First-principles data

RPBE on rescaled r2SCAN geometries predicts that TaN (tantalum nitride) [Fm3̄m] (remark: not checked against measurements) has an area-normalised bulk conductance in the ballistic limit ([110] direction, 300 K) of 1.62 ×10¹⁵ S/m².

RPBE on rescaled r2SCAN geometries predicts that AuAl2 [Fm-3m] (remark: not checked against measurements) has an area-normalised bulk conductance in the ballistic limit ([001] direction, 300 K) of 0.727 ×10¹⁵ S/m².

PBEsol on rescaled r2SCAN geometries predicts that Al₃Zr (zirconium trialuminide) [I4/mmm] (D0_23 structure) (remark: not checked against measurements) has an area-normalised bulk conductance in the ballistic limit ([010] direction, 300 K) of 0.442 ×10¹⁵ S/m².

PBEsol on rescaled r2SCAN geometries gives Re (rhenium) [P6₃/mmc] (remark: not checked against measurements) an area-normalised bulk conductance in the ballistic limit ([12̄10] direction, 300 K) of 1.16 ×10¹⁵ S/m².

r2SCAN meta-GGA predicts that Ru₂Al₃ intermetallic [I4/mmm] (remark: not checked against measurements) has an area-normalised bulk conductance in the ballistic limit ([11̄0] direction, 300 K) of 0.514 ×10¹⁵ S/m².

PBEsol + non-self-consistent spin-orbit coupling on rescaled r2SCAN geometries gives Pd₂Al₃ intermetallic [P3̄m1] (remark: not checked against measurements) an area-normalised bulk conductance in the ballistic limit ([112̄0] direction, 300 K) of 0.555 ×10¹⁵ S/m².

PBEsol + non-self-consistent spin-orbit coupling on rescaled r2SCAN geometries gives Pt₂Si (diplatinum silicide) [I4/mmm] (remark: not checked against measurements) an area-normalised bulk conductance in the ballistic limit ([100] direction, 300 K) of 0.480 ×10¹⁵ S/m².

PBEsol on rescaled r2SCAN geometries gives Al₃Ir intermetallic [P6₃/mmc] (remark: not checked against measurements) an area-normalised bulk conductance in the ballistic limit ([12̄10] direction, 300 K) of 0.268 ×10¹⁵ S/m².